Simulation summary

1. HgAsP (#5): r²SCAN+rVV10 molar heat capacity at constant volume at 50 K 33.6 J/(mol K), molar heat capacity at constant volume at 100 K 50.7 J/(mol K), molar heat capacity at constant volume at 200 K 65.1 J/(mol K), molar heat capacity at constant volume at 298 K 69.9 J/(mol K), molar heat capacity at constant volume at 600 K 73.5 J/(mol K), molar heat capacity at constant volume at 1000 K 74.4 J/(mol K)